Computed values

PBEsol run on Zr6Zn2AlIn3 (space group I4mm) finished: formation energy = -0.36 eV/atom
HSE06 run on SbPO4 (space group No. 63) finished: electron effective mass = 0.95 m_e
r²SCAN run on Ba4Sr6PdPt (space group C2/m) finished: density of states within about 0.4 eV of the Fermi level = 0.959 states/eV per atom, highest zone-centre vibration of the computed cell = 139.6 cm⁻¹, energy of mixing from Ba2Sr3Pd and Ba2Sr3Pt in the Immm structure = -0.892 meV/atom
PBEsol run on rock-salt SrO (space group Fm-3m), at 12 GPa (remark: doubtful) finished: hole mass (harmonic mean over directions) = 0.926 m_e
r²SCAN run on Y6Ge3Se2S (space group C2/m), +1.5% biaxial strain in the (001) plane finished: longest distance from S to its first shell of neighbours = 2.948 Å, strain normal to the (001) plane = -1.081 %
r2SCAN+D4 run on Li4CdN2 (space group No. 166) (remark: doubtful: it includes the strain energy of another functional's geometry) finished: formation energy = -0.41 eV/atom
HSE06 run on AuAlF6 (space group No. 148) (remark: doubtful: a missing or small moment may come from starting with too little spin, or none) finished: calculated band gap = 0.00 eV
r²SCAN run on Au2Ga2SeS3 (space group No. 8) finished: density = 5.984 g/cm³, mean distance to the nearest neighbour = 2.321 Å, lattice constant a = 7.706 Å, lattice constant b = 7.709 Å, lattice constant c = 7.589 Å, β of the conventional cell = 119.3 °